Calculated properties

According to r2SCAN meta-GGA, Ca3Ni2Ga9 (space group Immm) has an atomic volume of 18 Å^3/atom.

According to r2SCAN+rVV10, Sr5Ge2Bi (space group I4/mcm) has an equilibrium crystal shape (ECS) elongation of 1, a Wulff shape flatness of 1.105, a Wulff-averaged surface energy of 0.73 J/m^2, a ΔE_f (5 nm particle) of -0.655 eV per atom and an ECS sphericity of 0.96.

At the r2SCAN+rVV10 level, MnGa3(NO2)4(NO3)16(001) surface (space group P1) (remark: perhaps lowered by a distortion) shows a surface energy of 0.2 J/m^2.

According to r2SCAN meta-GGA, Ca2Ga2O5 (space group Ima2) has a mass per unit volume of 4.57 g/cm^3, a decomposition energy (negative if stable) of 8 meV/atom and a cohesive energy E_c of 5.28 eV per atom.